Within SevenNet-0 (machine-learned potential), intermetallic FeAuNi₂ [R3̄m, rhombohedral] is found to have a wavenumber of the lowest-lying optical phonon at the Brillouin zone centre (negative if imaginary) of 27.58 cm^-1. Within PBE+U, Ba₃Fe₂Ge₄O₁₄ [C2, monoclinic] is found to have an E_f of -2.43 eV per atom. Within r2SCAN, a nanosheet of ZnGeBr₆ is found to have a conduction band minimum below the vacuum level of 5.39 eV. LaTiSi₂ (lanthanum titanium silicide) [Pmn2₁, orthorhombic] was studied in LDA, where its calculated energy band gap equals 0.00 eV. Within PBEsol, K₁₀N₃I [P6̄m2, hexagonal] (+3.6% [0001] uniaxial strain) is found to have a mean lateral strain ε_lat of -0.638 %. Na₂GeO₃ [Cmc2₁, orthorhombic] was studied in PBE, where its hole eff. mass (directional harmonic avg.) equals 3.420 m_0. Within PBE, Os₄CdB₄Pb [Cmmm, orthorhombic] (in the unit cell of Fe₄CdB₄Pb) is found to have a calculated energy band gap of 0.00 eV. TiPt₃Si₃Ge [Pm, monoclinic] (+2% [010] uniaxial strain) was studied in PBE, where its V/N equals 16.1 Å³ per atom. KCo₃Al₈O₁₇ (potassium cobalt aluminum oxide) [R3m, rhombohedral] was studied in PBE+U, where its max. atomic spin moment ms equals 0.000 μ_B. CuZnH₂ (copper zinc hydride) [P4/mmm, tetragonal] was studied in r2SCAN, where its electronic density of states near the Fermi level (within about 0.2 eV) equals 0.217 states/eV per atom and its average vF equals 9.232 10⁵ m/s. YAl₃O₆ (yttrium aluminum oxide) [C2/m, monoclinic] was studied in GW (G0W0 from PBEsol), where its calculated minimum vertical band gap equals 6.857 eV. ScInN₂ (scandium indium nitride) [P4/mmm, tetragonal] (+1.2% [110] uniaxial strain) was studied in GW (G0W0 from PBE), where its calculated minimum vertical band gap equals 1.072 eV. Ga2AlAs3 [Imm2] (+0.8% uniaxial strain along [010]) was studied in PBE (remark: doubtful), where its static relative permittivity equals 15.8. Within PBEsol, GaAlN₂ (gallium aluminum nitride) [Pm, monoclinic] (+1.5% biaxial strain in (100), no Poisson relaxation) is found to have a calculated minimum vertical band gap of 1.968 eV. HfTiO4 [Pmc21] was studied in HSE06, where its calculated energy band gap equals 4.34 eV. Measurements on HfTiO4 (orthorhombic, Pbcn) find an optical gap of 3.42 eV (nanostructure, nanocrystalline sputtered film, allowed indirect transition, optical transmission). Within HSE06@PBE, ilmenite CdSnO3 [R-3] (-1.5% biaxial strain in the (0001) plane) is found to have a calculated minimum vertical band gap of 2.838 eV. Experiment gives unstrained CdSnO3 (ilmenite, R-3) a band gap of 3.07 eV. Pb2SSe [R-3m] (+3% shear strain between [1-100] and [0001]) was studied in PBE (remark: without LO-TO splitting), where its highest-frequency Γ mode without LO–TO splitting equals 186 cm^-1. Within PBEsol, Ag2Ni3SbO8 [R-3m] is found to have a magnetic moment per atom of 0.21 Bohr magnetons per atom. Within PBE, Sr₂HfTiO₆ (strontium hafnium titanium oxide) [Pmm2, orthorhombic] (remark: doubtful: it includes the strain energy of another functional's geometry) is found to have an E_f of -3.27 eV per atom. Mg2ZrSiO6 [R3] (on the lattice of Mg2TiSiO6) was studied in PBE, where its calculated energy band gap equals 4.99 eV. Within PBEsol, NaPb2ReO6 [Fm-3m] is found to have an E_f of -1.43 eV per atom. AuSi₄ (gold silicide) [Ccce, orthorhombic] was studied in PET-OMat-S (machine-learned potential) (remark: without LO-TO splitting), where its highest-frequency Γ mode without LO–TO splitting equals 370 cm^-1. Ni₃Cu₃Sb₂ (nickel copper antimonide) [P4̄m2, tetragonal] was studied in MACE-MPA-0 (machine-learned potential) (remark: without LO-TO splitting), where its highest-frequency Γ mode without LO–TO splitting equals 195 cm^-1. CdSnO₂ (cadmium tin oxide) [P4/nmm, tetragonal] was studied in LDA, where its V/N equals 15.2 Å³ per atom. wurtzite AgBr [P6₃mc, hexagonal] was studied in GFN1-xTB (tight binding), where its shear modulus (VRH average) equals 5.71 GPa, its Hill Young's modulus EH equals 16.30 GPa, its second-order elastic constant C11 equals 44.48 GPa, its second-order elastic constant C12 equals 33.63 GPa and its second-order elastic constant C13 equals 32.42 GPa. In the lab, AgBr (Fm-3m) shows a Young's modulus of 25.3 GPa. In the lab, AgBr (rocksalt, Fm-3m) shows a shear modulus of 9 GPa. Within revPBE+D3(BJ), CaMgSeTe [R3m, rhombohedral] is found to have a hole eff. mass (directional harmonic avg.) of 0.390 m_0, a shear modulus (VRH average) of 33.98 GPa, a Hill Young's modulus EH of 84.12 GPa, a second-order elastic constant C11 of 94.32 GPa and a second-order elastic constant C12 of 30.98 GPa. Within PBEsol, TiSiC₂ [P6₃mc, hexagonal] is found to have a mass density of 3.580 g/cm³, a nearest-neighbor distance averaged over all atoms of 1.922 Å, a cell parameter a of 3.191 Å, a cell length c of 21.04 Å and a mean bond length between the Ti site and its 4 nearest neighbours of 2.007 Å. Cs2HgInBr6 [P4/mmm] was studied in SevenNet-l3i5 (machine-learned potential), where its V/N equals 37.4 Å³ per atom. Within PBE+D3(BJ), InGa3S4 [P3m1] is found to have a V/N of 22.7 Å³ per atom. Within r2SCAN, Cd3S2Se [P2/m] (-0.8% biaxial strain in the (001) plane) is found to have a calculated minimum vertical band gap of 0.471 eV. TlGaAs₂ (thallium gallium arsenide) [P4/mmm, tetragonal] was studied in PBEsol, where its mass density equals 8.197 g/cm³, its nearest-neighbor distance averaged over all atoms equals 2.875 Å, its cell parameter a equals 4.066 Å, its cell length c equals 5.194 Å and its mean bond length between the As site and its 12 nearest neighbours equals 3.157 Å. PbSnS₂ (lead tin sulfide) [R3̄m, rhombohedral] was studied in vdW-DF-cx, where its V/N equals 25.6 Å³ per atom.